First-principles data

Cu2CaGeTe4 [Fmm2] / PBEsol / cell volume per atom: 29.6 Å³ per atom
lanthanum palladium copper silicide (La2Pd3CuSi4) [P-4m2] / PBEsol / cell volume per atom: 17.7 Å³ per atom
hafnium tin platinum sulfide (HfSnPt2S8) [P2/m], (001) plane strained biaxially by -2% / rVV10 / cell volume per atom: 20.9 Å³ per atom
tin cadmium oxide (Sn2CdO3) [Pmn21] / LDA / conduction-band effective mass: 0.33 m₀